Computed values

Q: What does DFT (r2SCAN) give for FeCu2PbSe4 (space group I-42m, no. 121)?
A: The phonon mean free path at which the normalized cumulative κL reaches 0.5 (BTE with r2SCAN, T = 300 K) is 53.1 nm and the four-phonon (4ph) share of scattering among the phonons responsible for heat transport at 300 K from the Peierls–Boltzmann equation in r2SCAN is 14.5 %.

Task: estimate the r²SCAN+rVV10 result for NdSiBr (space group P-3m1, no. 164).
Answer: phonon mean free path at which the normalized cumulative κL reaches 0.5 (BTE with r2SCAN, T = 300 K) 30.8 nm and four-phonon (4ph) share of scattering among the phonons responsible for heat transport at 300 K from the Peierls–Boltzmann equation in r2SCAN 4.8 %

Task: estimate the r²SCAN+rVV10 result for Fe9Ca4O17 (space group C2, no. 5).
Answer: phonon mean free path at which the normalized cumulative κL reaches 0.5 (BTE with r2SCAN, T = 300 K) 39.3 nm and four-phonon (4ph) share of scattering among the phonons responsible for heat transport at 300 K from the Peierls–Boltzmann equation in r2SCAN 5.1 %

Task: estimate the DFT (r2SCAN) result for RuY6O12 (space group R-3, no. 148).
Answer: phonon mean free path at which the normalized cumulative κL reaches 0.5 (BTE with r2SCAN, T = 300 K) 27.9 nm and four-phonon (4ph) share of scattering among the phonons responsible for heat transport at 300 K from the Peierls–Boltzmann equation in r2SCAN 11.0 %

Q: What does DFT (r2SCAN) give for Pd2InSe3 (space group P-3m1)?
A: The phonon mean free path at which the normalized cumulative κL reaches 0.5 (BTE with r2SCAN, T = 300 K) is 15.9 nm and the four-phonon (4ph) share of scattering among the phonons responsible for heat transport at 300 K from the Peierls–Boltzmann equation in r2SCAN is 8.6 %.

Task: estimate the DFT (r2SCAN) result for Zn2YbP2 (space group P-3m1, no. 164).
Answer: phonon mean free path at which the normalized cumulative κL reaches 0.5 (BTE with r2SCAN, T = 300 K) 45.6 nm and four-phonon (4ph) share of scattering among the phonons responsible for heat transport at 300 K from the Peierls–Boltzmann equation in r2SCAN 10.0 %

Q: What does r²SCAN+rVV10 give for ErAsSe (space group Pnma, no. 62)?
A: The phonon mean free path at which the normalized cumulative κL reaches 0.5 (BTE with r2SCAN, T = 300 K) is 19.3 nm, the four-phonon (4ph) share of scattering among the phonons responsible for heat transport at 300 K from the Peierls–Boltzmann equation in r2SCAN is 8.5 % and the isotope effect P = κ_pure/κ_nat − 1 on the lattice thermal conductivity at 300 K in vdW-corrected r2SCAN is 2.4 %.

Task: estimate the r²SCAN+rVV10 result for Cu3BS4 (space group I-42m, no. 121).
Answer: phonon mean free path at which the normalized cumulative κL reaches 0.5 (BTE with r2SCAN, T = 300 K) 127.3 nm and four-phonon (4ph) share of scattering among the phonons responsible for heat transport at 300 K from the Peierls–Boltzmann equation in r2SCAN 10.0 %

Q: What does r²SCAN+rVV10 give for Sn3O4 (space group P21/c, no. 14)?
A: The phonon mean free path at which the normalized cumulative κL reaches 0.5 (BTE with r2SCAN, T = 300 K) is 83.0 nm and the four-phonon (4ph) share of scattering among the phonons responsible for heat transport at 300 K from the Peierls–Boltzmann equation in r2SCAN is 5.0 %.

Q: What does DFT (r2SCAN) give for MnMg3Te4 (space group P-4m2, no. 115)?
A: The phonon mean free path at which the normalized cumulative κL reaches 0.5 (BTE with r2SCAN, T = 300 K) is 180.3 nm, the four-phonon (4ph) share of scattering among the phonons responsible for heat transport at 300 K from the Peierls–Boltzmann equation in r2SCAN is 19.7 % and the r2SCAN lattice thermal conductivity for 50 nm grains normalized to the bulk value at 300 K is 30.7 %.

Task: estimate the r²SCAN+rVV10 result for AgCuHgGeSe4 (space group I-4).
Answer: phonon mean free path at which the normalized cumulative κL reaches 0.5 (BTE with r2SCAN, T = 300 K) 6.7 nm and four-phonon (4ph) share of scattering among the phonons responsible for heat transport at 300 K from the Peierls–Boltzmann equation in r2SCAN 34.0 %

Q: What does DFT (r2SCAN) give for Al2Ti3O (space group P4132, no. 213)?
A: The phonon mean free path at which the normalized cumulative κL reaches 0.5 (BTE with r2SCAN, T = 300 K) is 60.9 nm and the four-phonon (4ph) share of scattering among the phonons responsible for heat transport at 300 K from the Peierls–Boltzmann equation in r2SCAN is 3.0 %.

Task: estimate the DFT (r2SCAN) result for Fe3Sr2O3Se2 (space group Pbam, no. 55).
Answer: phonon mean free path at which the normalized cumulative κL reaches 0.5 (BTE with r2SCAN, T = 300 K) 8.7 nm and four-phonon (4ph) share of scattering among the phonons responsible for heat transport at 300 K from the Peierls–Boltzmann equation in r2SCAN 16.7 %

Q: What does DFT (r2SCAN) give for GdLa3O (space group Pm-3m, no. 221)?
A: The phonon mean free path at which the normalized cumulative κL reaches 0.5 (BTE with r2SCAN, T = 300 K) is 29.0 nm and the four-phonon (4ph) share of scattering among the phonons responsible for heat transport at 300 K from the Peierls–Boltzmann equation in r2SCAN is 17.0 %.

Q: What does DFT (r2SCAN) give for wurtz-stannite HgCu2SiS4?
A: The phonon mean free path at which the normalized cumulative κL reaches 0.5 (BTE with r2SCAN, T = 300 K) is 88.1 nm, the isotopically pure average lattice thermal conductivity at 300 K (r2SCAN, BTE) is 1.45 W m⁻¹ K⁻¹ and the four-phonon (4ph) share of scattering among the phonons responsible for heat transport at 300 K from the Peierls–Boltzmann equation in r2SCAN is 25.0 %.

Task: estimate the DFT (r2SCAN) result for Al4RaO7 (space group Pnma, no. 62).
Answer: phonon mean free path at which the normalized cumulative κL reaches 0.5 (BTE with r2SCAN, T = 300 K) 2.8 nm and four-phonon (4ph) share of scattering among the phonons responsible for heat transport at 300 K from the Peierls–Boltzmann equation in r2SCAN 12.0 %

Q: What does DFT (r2SCAN) give for Hg2Ge2AsP3 (space group C2)?
A: The phonon mean free path at which the normalized cumulative κL reaches 0.5 (BTE with r2SCAN, T = 300 K) is 59.7 nm and the four-phonon (4ph) share of scattering among the phonons responsible for heat transport at 300 K from the Peierls–Boltzmann equation in r2SCAN is 19.6 %.

Q: What does DFT (r2SCAN) give for InTiZrN (space group P-3m1, no. 164)?
A: The phonon mean free path at which the normalized cumulative κL reaches 0.5 (BTE with r2SCAN, T = 300 K) is 37.7 nm and the four-phonon (4ph) share of scattering among the phonons responsible for heat transport at 300 K from the Peierls–Boltzmann equation in r2SCAN is 7.0 %.

Q: What does r²SCAN+rVV10 give for tetradymite-type Sb2Te2S (space group R-3m, no. 166)?
A: The phonon mean free path at which the normalized cumulative κL reaches 0.5 (BTE with r2SCAN, T = 300 K) is 15.5 nm and the four-phonon (4ph) share of scattering among the phonons responsible for heat transport at 300 K from the Peierls–Boltzmann equation in r2SCAN is 14.1 %.

Task: estimate the r²SCAN+rVV10 result for ScCu2Te3 (space group C2/m, no. 12).
Answer: phonon mean free path at which the normalized cumulative κL reaches 0.5 (BTE with r2SCAN, T = 300 K) 45.3 nm, four-phonon (4ph) share of scattering among the phonons responsible for heat transport at 300 K from the Peierls–Boltzmann equation in r2SCAN 10.0 % and isotope effect P = κ_pure/κ_nat − 1 on the lattice thermal conductivity at 300 K in vdW-corrected r2SCAN 0.7 %

Task: estimate the DFT (r2SCAN) result for InBa3N (space group C2/m, no. 12).
Answer: phonon mean free path at which the normalized cumulative κL reaches 0.5 (BTE with r2SCAN, T = 300 K) 11.6 nm and four-phonon (4ph) share of scattering among the phonons responsible for heat transport at 300 K from the Peierls–Boltzmann equation in r2SCAN 11.2 %

Q: What does r²SCAN+rVV10 give for CdSiBi2 (space group I-42d, no. 122)?
A: The phonon mean free path at which the normalized cumulative κL reaches 0.5 (BTE with r2SCAN, T = 300 K) is 10.2 nm and the four-phonon (4ph) share of scattering among the phonons responsible for heat transport at 300 K from the Peierls–Boltzmann equation in r2SCAN is 29.5 %.

Q: What does DFT (r2SCAN) give for BaSi6N8 (space group Imm2, no. 44)?
A: The phonon mean free path at which the normalized cumulative κL reaches 0.5 (BTE with r2SCAN, T = 300 K) is 35.8 nm and the four-phonon (4ph) share of scattering among the phonons responsible for heat transport at 300 K from the Peierls–Boltzmann equation in r2SCAN is 6.8 %.

Q: What does DFT (r2SCAN) give for wurtzstannite MnCu2GeS4?
A: The phonon mean free path at which the normalized cumulative κL reaches 0.5 (BTE with r2SCAN, T = 300 K) is 119.0 nm and the four-phonon (4ph) share of scattering among the phonons responsible for heat transport at 300 K from the Peierls–Boltzmann equation in r2SCAN is 14.2 %.

Task: estimate the r²SCAN+rVV10 result for InYS3 (space group P21/m, no. 11).
Answer: phonon mean free path at which the normalized cumulative κL reaches 0.5 (BTE with r2SCAN, T = 300 K) 52.6 nm and four-phonon (4ph) share of scattering among the phonons responsible for heat transport at 300 K from the Peierls–Boltzmann equation in r2SCAN 30.8 %